First-principles data

With r2SCAN+D3(BJ), we obtain for Pt2TaS3Se3 in P3m1, No. 156 a density of states within about 0.2 eV of the Fermi energy of 0.243 states/eV per atom. With PBEsol+SOC, we obtain for Rb3OsS4 in I4/mmm a density of states within about 0.2 eV of the Fermi energy of 0.762 states/eV per atom, a maximum spin magnetic moment on a single atom of 0.290 μ_B and a largest absolute orbital contribution to an atom's magnetic moment of 0.039 μ_B. Calculations on Au8Rh in I4/mmm, No. 139 (-3% uniaxial strain parallel to [001]) with SOGGA yield a density of states within about 0.2 eV of the Fermi energy of 0.534 states/eV per atom, an energy relative to the unstrained structure of 1.539 meV atom⁻¹ and a σ_uniaxial (tensile > 0) of -0.942 GPa. Calculations on MnPd2Ni6 in C2/m with r2SCAN yield a density of states within about 0.2 eV of the Fermi energy of 0.880 states/eV per atom, a spin polarisation in the vicinity of the Fermi level of -70.00 % and a maximum spin magnetic moment on a single atom of 3.742 μ_B.